Calculated properties

non-crystalline MgSiO₃, reaction Si-O + HF → Si-F + H-O of one molecule with one Si-O bond, single site picked for low TS energy, d(Si–O) = 1.64 Å, attacked Si coordination 4 O, leaving O coordination 1 Si + 2 Mg, angles to the bond at that O = 125°, 141° / PBE0-D3(BJ) on r2SCAN+rVV10 geometries (remark: a learned potential made the glass; the molecule splits at another bond first) / calculated HOMO–LUMO gap of the product cell at Γ 6.69 eV
amorphous organosilicate dielectric (SiCOH) with a CH₂ bridge fraction of 0.25 (model composition Si₃₂C₁₆O₄₈H₃₂), reaction Si-C + NH3 → Si-NH2 + H-C of one molecule with one Si-C bond, single site chosen for a low-energy product: bond length 1.84 Å, Si under attack with 3 O and 1 C neighbors, departing C with 2 H and 2 Si neighbors and angles to the bond of 106°, 111° and 117° / PBE0-D3(BJ) on r2SCAN+rVV10 geometries (remark: the glass is a bond-switching model) / calculated electronic gap of the cell at k = 0 before the gas molecule enters 7.13 eV / calculated cell bandgap at the Γ point with the molecule adjacent, prior to reaction 6.85 eV / calculated Γ-point band gap of the cell at the transition state 4.90 eV / calculated HOMO–LUMO gap of the product cell at Γ 6.94 eV